Computed values

harmonic transition-state theory on rev-vdW-DF2 run on MoOCl3* → MoCl3* + O* on Mo(110) already carrying 7.1 × 10¹⁴ CH3/cm², surface cell area 1.12 nm² (remark: this method missed its lab check on clean surfaces' barriers; the saddle has no imaginary mode on a rigid slab; the layer rearranges into a higher form than its reference, and a lower one may exist; may be too fast, as any rise to the separated fragments isn't counted; further bonds break past the saddle) finished: log10 of the reaction probability per collision from the gas (300 °C, if the layer doesn't block it) = 0.0
harmonic transition-state theory on r2SCAN+rVV10//rev-vdW-DF2 run on reaction N2H4* → 2 NH2* on Ru(0001) precovered with 1.3 dmbd per nm², 1.59 nm² cell, dmbd: 2,3-dimethylbutadiene (remark: the same calculation in rev-vdW-DF2 missed its lab check on clean surfaces' barriers; any barrier to entering the layer is left out) finished: log10 of the reaction probability per collision from the gas (300 °C, if the layer doesn't block it) = 0.0
harmonic transition-state theory on rev-vdW-DF2 run on H2O2(ads) → OOH(ads) + H(ads) on Rh(111) with 1.3 nm⁻² of preadsorbed hexafluoroacetylacetonate, 1.57 nm² cell, hfac: hexafluoroacetylacetonate (remark: this method missed its lab check on clean surfaces' barriers; any barrier to entering the layer is left out; only an estimate, as no saddle converged; may be too fast, as any rise to the separated fragments isn't counted; a reactant or product has no intact minimum) finished: log10 of the reaction probability per collision from the gas (300 °C, if the layer doesn't block it) = -1.5
harmonic transition-state theory on rev-vdW-DF2 run on reaction Ir(C2H4)2(acac)* → Ir(C2H4)(acac)* + C2H4* on Ir(111) precovered with 7.4 O per nm², 1.61 nm² cell, acac: acetylacetonate (remark: this method missed its lab check on clean surfaces' barriers; any barrier to entering the layer is left out; may be too fast, as any rise to the separated fragments isn't counted) finished: log10 of the reaction probability per collision from the gas (300 °C, if the layer doesn't block it) = -1.0